First-principles data

| compound | system | functional | remark | result |
|---|---|---|---|---|
| HfO2 (polar orthorhombic Pca2₁) doped with Pr on 12.5% of the cation sublattice and charge-balanced by vacancies on 3.12% of O sites | cell and ions relaxed to zero stress, single Hf28Pr4O62 SQS cell | r²SCAN | the polar phase is strongly distorted | average clamped static dielectric constant 25.1; low-frequency dielectric constant along [100], the long axis, at constant strain 21.0; static dielectric tensor component ε22 at constant strain 26.7; static k value along the polar c axis at fixed strain 27.5 |
| perovskite-type BaSnO3 | (001) film at +3% biaxial strain, space group Fmmm, pseudocubic axes a ≤ b, single domain at 0 K and fixed strain | r²SCAN+rVV10 with PBEsol's Born charges and ε∞ | not checked against measurements; its symmetry isn't settled | mean zero-frequency dielectric permittivity ε(0) 23.8; out-of-plane static dielectric constant 17.1; εa(0) 27.1; static relative permittivity along the b axis 27.1; εc(0) 17.1 |
| HfO2 (polar orthorhombic Pca2₁) doped with Ba on 3.12% of the cation sublattice and charge-balanced by vacancies on 1.56% of O sites | (001) thin film under -1% biaxial strain, one quasirandom Hf31BaO63 supercell | LDA | not checked against measurements | average clamped static dielectric constant 20.6; out-of-plane static dielectric constant at fixed strain 21.5; direction-averaged optical permittivity 5.15; low-frequency dielectric constant along [100], the long axis, at constant strain 18.7; static dielectric tensor component ε22 at constant strain 21.8; static k value along the polar c axis at fixed strain 21.5 |
| monoclinic ZrO2 (P21/c) alloyed with Al and V at 9.38% and 9.38% of the metal sites, respectively | cell and ions relaxed to zero stress, single Zr26Al3V3O64 SQS cell | LDA | - | average clamped static dielectric constant 21.5; smallest principal value of εr^S (static) 16.9; intermediate principal value of the clamped static dielectric tensor 22.9; maximum principal value of the clamped static dielectric tensor (constant strain) 24.6 |
| orthorhombic Pca2_1 Hf0.5Zr0.5O2 doped with Si on 3.12% of the cation sites, with uncompensated vacancies on 3.12% of the O sites | cell and ions relaxed to zero stress, single Zr16Hf15SiO62 SQS cell | LDA | not checked against measurements | average clamped static dielectric constant 24.1; direction-averaged optical permittivity 5.82; low-frequency dielectric constant along [100], the long axis, at constant strain 21.1; static dielectric tensor component ε22 at constant strain 26.4; static k value along the polar c axis at fixed strain 24.8 |
| Mg-substituted anatase TiO2 with 1 Mg on the Ti sublattice and 1 vacancy on the O sublattice per 12 f.u. | minimum-energy configuration among those examined, no residual stress, sp. gr. P1, anatase parent-cell axes (a ≤ b), monodomain at constant strain and 0 K | r²SCAN+rVV10 with PBEsol's Born charges and ε∞ | this method missed its lab check | mean zero-frequency dielectric permittivity ε(0) 35.2; εa(0) 41.9; static relative permittivity along the b axis 40.9; εc(0) 22.8 |
| Sr3Ti2O7 (Ruddlesden-Popper) | (001) film clamped to the lattice of SrMoO3, space group Cmc21, the ideal Ruddlesden-Popper cell's axes a ≤ b, single domain at 0 K and fixed strain | GGA-PBEsol | the same calculation in r2SCAN+rVV10 missed its lab check; functionals give different space groups; the cell is polar, so this may be a frozen ferroelectric's response | mean zero-frequency dielectric permittivity ε(0) 99.3; out-of-plane static dielectric constant 25.1; εa(0) 136; static relative permittivity along the b axis 136; εc(0) 25.1 |
| Te-substituted anatase TiO2 (1 Te on Ti sites per 8 formula units) | stress-free, space group P-42m, the ideal anatase cell's axes a ≤ b, single domain at 0 K and fixed strain | LDA | the same calculation in r2SCAN+rVV10 missed its lab check; functionals disagree on whether it's polar; the gap is narrow, which makes responses unsure | mean zero-frequency dielectric permittivity ε(0) 76.7; εa(0) 96.5; static relative permittivity along the b axis 96.5; εc(0) 37.1 |
| Hf0.5Zr0.5O2 (polar orthorhombic Pca2₁) doped with Ga on 6.25% of the cation sublattice and charge-balanced by vacancies on 1.56% of O sites | (001) thin film under -3% biaxial strain, one quasirandom Hf15Zr15Ga2O63 supercell | r²SCAN | not checked against measurements | average clamped static dielectric constant 23.0; out-of-plane static dielectric constant at fixed strain 27.6; direction-averaged optical permittivity 4.84; low-frequency dielectric constant along [100], the long axis, at constant strain 19.1; static dielectric tensor component ε22 at constant strain 22.3; static k value along the polar c axis at fixed strain 27.6 |
| t-ZrO2 (space group P42/nmc) with 6.25% Y on cation sites, 1.56% compensating V_O and 3.12% uncompensated V_O, each per O site | cell and ions relaxed to zero stress, single Zr30Y2O61 SQS cell | HSE | the same calculation in r2SCAN+rVV10 missed its lab check | average clamped static dielectric constant 41.1; smallest principal value of εr^S (static) 22.0; intermediate principal value of the clamped static dielectric tensor 46.9; maximum principal value of the clamped static dielectric tensor (constant strain) 54.4 |
| monoclinic (P21/c) HfO2 with Al on 6.25% of the cation sites and P on 6.25% of the cation sites | stress-free, one quasi-random Hf28Al2P2O64 cell | HSE | - | average clamped static dielectric constant 16.6; smallest principal value of εr^S (static) 14.3; intermediate principal value of the clamped static dielectric tensor 16.4; maximum principal value of the clamped static dielectric tensor (constant strain) 19.2 |
| tetragonal (P42/nmc) ZrO2 with Gd on 3.12% of the cation sites, Sc on 3.12% of the cation sites and compensating vacancies on 1.56% of the O sites | stress-free, one quasi-random Zr30GdScO63 cell | r²SCAN+rVV10 | this method missed its lab check | average clamped static dielectric constant 44.8; smallest principal value of εr^S (static) 19.7; intermediate principal value of the clamped static dielectric tensor 54.5; maximum principal value of the clamped static dielectric tensor (constant strain) 60.0 |